Simulation summary

DFT (PBE) gives the Cd$_{Li}$ defect in lithium gallium selenide (LiGaSe$_2$) (P$\bar{4}$m2, #115) (1/8 substitution) (remark: doubtful: it includes the strain energy of another functional's geometry) a substitution energy of 1.92 eV.
DFT-LDA gives the Ba$_{Y}$ defect in In1 N3 Sc1 Y1 (Imm2, #44) (1/5 substitution) (remark: doubtful: it includes the strain energy of another functional's geometry) a substitution energy of 5.71 eV.
rev-vdW-DF2 predicts that the Al$_{Nb}$ defect in Nb1 Te4 W1 (P$\bar{6}$m2, #187) (1/4 substitution) has a substitution energy of 1.99 eV.
DFT-LDA gives Mn substituting for Ru (site 2 of 2) in OsRu3B8 (Amm2) (1 in 9) a substitution energy of -0.46 eV.
SevenNet-0 (machine-learned potential) gives the Bi$_{Cd}$ defect in Cd1 Pb2 S2 Se1 (P3m1, #156) (1/4 substitution) a substitution energy of 0.29 eV.
PET-OMAD-S (machine-learned potential) predicts that the Bi$_{Ge}$ defect (site 3 of 4) in C1 Ge1 Si2 (Cm, #8) (1/8 substitution) has a substitution energy of 1.81 eV.
PET-OMat-S (machine-learned potential) predicts that the Zr$_{Sc}$ defect in Ge2 Sb1 Sc1 Te5 (P3m1, #156) (1/4 substitution) (remark: doubtful: it includes the strain energy of another functional's geometry) has a substitution energy of 0.76 eV.
DFT (PBEsol) predicts that Al substituting for Cd in CdZnS2 (P-4m2) (1 in 8) has a substitution energy of 0.12 eV.
MACE-MPA-0 (machine-learned potential) predicts that the Si$_{P}$ defect in β-lithium phosphate (Pmn2$_1$, #31) (1/4 substitution) has a substitution energy of 1.01 eV.
DFT (r2SCAN) gives the Bi$_{Sn}$ defect in ordered Sn$_{0.5}$Si$_{0.5}$O$_2$ (P$\bar{4}$2$_1$m, #113) (1/4 substitution) a substitution energy of 3.86 eV.
DFT (PBE) predicts that the Ti$_{Zr}$ defect in N2 Ta1 Zr1 (P$\bar{6}$m2, #187) (1/9 substitution) (remark: doubtful: it includes the strain energy of another functional's geometry) has a substitution energy of 0.05 eV.
DFT (r2SCAN) predicts that Ge substituting for In in Ga2InN3 (P3m1) (1 in 4) (remark: doubtful: it includes the strain energy of another functional's geometry) has a substitution energy of 0.18 eV.
WC gives the Sb$_{Ge}$ defect in ordered Si$_{0.5}$Ge$_{0.5}$ (R$\bar{3}$m, #166) (1/14 substitution) (remark: doubtful: it includes the strain energy of another functional's geometry) a substitution energy of 0.91 eV.
DFT (r2SCAN) gives the Al$_{Si}$ defect (site 2 of 2) in C2 Hf1 Si1 (P3m1, #156) (1/8 substitution) (remark: doubtful: it includes the strain energy of another functional's geometry) a substitution energy of 0.96 eV.
MACE-MPA-0 (machine-learned potential) gives the C$_{N}$ defect in WC-type niobium nitride (1-in-18 doping, with +1.5% equibiaxial strain parallel to (0001)) a substitution energy of 2.10 eV.
DFT (PBEsol) predicts that the Si$_{N}$ defect in cubic indium nitride (1/16 substitution) has a substitution energy of 2.97 eV.
DFT (PBEsol) predicts that Zr substituting for Ti in TiSi (Cmmm) (under +1.2% of biaxial strain in the (100) plane, 1 in 16) has a substitution energy of 0.14 eV.
WC gives the Mg$_{Ti}$ defect (8-fold site) in Ge3 Ti5 (P6$_3$/mcm, #193) (1/20 substitution) (remark: doubtful: it includes the strain energy of another functional's geometry) a substitution energy of 1.59 eV.
DFT (PBE) predicts that the Al$_{Ge}$ defect in ordered Ge$_{1.5}$Si$_{1.5}$N$_4$ (R3, #146) (1/6 substitution) has a substitution energy of -1.41 eV.
rev-vdW-DF2 gives the As$_{Se}$ defect in ordered W$_{0.5}$Mo$_{0.5}$S$_{1.5}$Se$_{0.5}$ (R3m, #160) (1 in every 4, with -1.5% equibiaxial strain parallel to (0001) in the ordered crystal's frame) a substitution energy of 1.56 eV.
MACE-MPA-0 (machine-learned potential) predicts that the O$_{N}$ defect (site 2 of 3) in B2 N1 P1 (Cm, #8) (1/6 substitution) has a substitution energy of -1.14 eV.
PET-OMat-S+D3(BJ) (machine-learned potential) gives Co substituting for In in InGaS2 (P63mc) (1 in 8) a substitution energy of 1.75 eV.
DFT (PBEsol) predicts that Te substituting for As in K2Mg2SbAs (C2/c) (1 in 4) (remark: doubtful) has a substitution energy of 0.36 eV.
PET-MAD-S 1.6 (machine-learned potential) predicts that the Cl$_{Se}$ defect (site 1 of 3) in Pt1 S1 Se3 Sn1 (P3m1, #156) (1/12 substitution) (remark: doubtful: it includes the strain energy of another functional's geometry) has a substitution energy of 0.27 eV.